{"formula": "PdNaH2", "sg": "P4/mmm", "xc": "DFT (r2SCAN)", "real relative permittivity (n² − k²) at 633 nm": -2.1, "imaginary permittivity ε″ at 633 nm": 7.8}
{"formula": "NiHf2GeSi", "sg": "C2/m", "xc": "DFT (r2SCAN)", "real relative permittivity (n² − k²) at 633 nm": 7.1, "imaginary permittivity ε″ at 633 nm": 22}